Simulation summary

compound	symmetry	system	method	result
monoclinic AlB3SbAs3	Pm	-	r2SCAN	a-axis lattice constant 6.016 Å; unit-cell edge length b 3.582 Å; c 6.303 Å; theoretical density 4.962 g/cm3; nearest-neighbor distance averaged over all atoms 2.143 Å; conventional unit cell angle β 90.12 deg
tetragonal Zn2TiSi	P4/mmm	(001) biaxial strain, ε = +1%	r2SCAN	a-axis lattice constant 3.795 Å; c 3.948 Å; theoretical density 6.036 g/cm3; nearest-neighbor distance averaged over all atoms 2.684 Å; shortest Si nearest-neighbour distance 2.684 Å; distance from Si to its farthest first-shell neighbor 2.738 Å
triclinic NiSe6Br2	P-1	-	r2SCAN+rVV10	a-axis lattice constant 4.319 Å; unit-cell edge length b 7.548 Å; c 7.988 Å; theoretical density 4.921 g/cm3; nearest-neighbor distance averaged over all atoms 2.313 Å; mean nearest-neighbour distance of Br 2.318 Å
rhombohedral Mn2SrBa2O8	R-3m	(0001) biaxial strain, ε = -0.75%	HSE06	a-axis lattice constant 5.643 Å; c 21.17 Å; theoretical density 5.121 g/cm3; nearest-neighbor distance averaged over all atoms 1.877 Å; shortest Ba nearest-neighbour distance 2.531 Å; distance from Ba to its farthest first-shell neighbor 2.893 Å